Formula	Space group	Functional	Optical reflectivity R at 450 nm [%]	Optical reflectivity R at 550 nm [%]	Optical reflectivity R at 633 nm [%]	Optical reflectivity R at 650 nm [%]
MoCr5Si2	P-4m2	r2SCAN	59	59	61	61
ZrCu2Zn9	I41/amd	r2SCAN	55	57	59	59
LiYbNb2O6F	I-4m2	r2SCAN	11	9	9	9
Y2RuCu3Ga4	P-4m2	r2SCAN	52	54	60	62
Ti3GeO	Cmcm	r2SCAN	48	55	55	56
SrPdIn2Si	I4mm	r2SCAN	58	59	53	52
Y3MgO	Pm-3m	r2SCAN	52	55	46	46
Sc2CuB6	Pbam	r2SCAN	40	44	45	45